When the elementary step N2O* → NO* + N* on C2H5-covered Ru(0001) with 4.9 preadsorbed C2H5 per nm² (1.02 nm² of surface per periodic cell) is calculated with rev-vdW-DF2 (remark: this method missed its lab check on clean surfaces' barriers; the layer has a lower arrangement that the search missed; the layer rearranges into a higher form than its reference, and a lower one may exist; the search may have missed a lower arrangement of the layer; any barrier to entering the layer is left out), the apparent activation energy relative to the gas-phase reactant is -1.13 eV.
We ran optB88-vdW//rev-vdW-DF2 on (CH3)3CNH2* → CH3C(CH2)(CH3)NH2* + H* on Ir(111) precovered with 1.9 hfac nm⁻² (1.61 nm² cell, hfac: hexafluoroacetylacetonate) (remark: the same calculation in rev-vdW-DF2 missed its lab check on clean surfaces' barriers; any barrier to entering the layer is left out) and found that its apparent activation energy relative to the gas-phase reactant is -1.39 eV.
When RhH(CO)4(ads) → RhH(CO)3(ads) + CO(ads) on H-covered Rh(111), initial H coverage 9.9 atoms nm⁻² (1.01 nm² of surface per periodic cell) is calculated with RPBE//rev-vdW-DF2 (remark: the top lies below the separated reactants or products), the apparent activation energy relative to the gas-phase reactant is -1.62 eV.
When the Rh(CH2CHCH2)(CO)2* → Rh(CH2CHCH2)(CO)* + CO* reaction on Si-precovered (12.6 Si/nm²), Si-terminated RhSi(011) of MnP type with axes b < a < c (1.58 nm² of surface per periodic cell) is calculated with r²SCAN+rVV10//rev-vdW-DF2 (remark: the same calculation in rev-vdW-DF2 missed its lab check on clean surfaces' barriers; the barrier may be too high, as the path starts above the reactants' lowest state; the search may have missed a lower arrangement of the layer), the apparent activation energy relative to the gas-phase reactant is -1.29 eV.
We ran rev-vdW-DF2 on the reaction MoBr4* → MoBr3* + Br* on Mo(110) precovered with 10.7 O per nm² (1.12 nm² cell) (remark: this method missed its lab check on clean surfaces' barriers; the layer has a lower arrangement that the search missed; the layer rearranges into a higher form than its reference, and a lower one may exist) and found that its apparent activation energy relative to the gas-phase reactant is -3.08 eV.
We ran RPBE//rev-vdW-DF2 on the reaction Cu(hfac)(cod)* → Cu(cod)* + hfac* on Al-terminated θ-CuAl2(001) precovered with 1.6 hfac per nm² (1.83 nm² cell, cod: 1,5-cyclooctadiene, hfac: hexafluoroacetylacetonate) (remark: the barrier may be far too high, as the path may not begin at the reactant's lowest pose; the surface itself rearranges; the layer rearranges into a higher form than its reference, and a lower one may exist) and found that its apparent activation energy relative to the gas-phase reactant is 1.20 eV.
When the reaction SiH2Cl2* → SiH2Cl* + Cl* on Si-terminated Mo3Si(110) precovered with 5.9 I per nm² (1.35 nm² cell) is calculated with r²SCAN+rVV10//rev-vdW-DF2 (remark: the same calculation in rev-vdW-DF2 missed its lab check on clean surfaces' barriers; the saddle has no imaginary mode on a rigid slab; the layer rearranges into a higher form than its reference, and a lower one may exist; any barrier to entering the layer is left out; DFT didn't follow the whole path), the apparent activation energy relative to the gas-phase reactant is 1.71 eV.
We ran r²SCAN+rVV10//rev-vdW-DF2 on the reaction AlCpI2* → AlI2* + (Cp)* on Al/Rh-terminated RhAl(110) (remark: the same calculation in rev-vdW-DF2 missed its lab check; the barrier may be far too high, as the path may not begin at the reactant's lowest pose; only an estimate, as no saddle converged) and found that its apparent activation energy relative to the gas-phase reactant is -3.16 eV.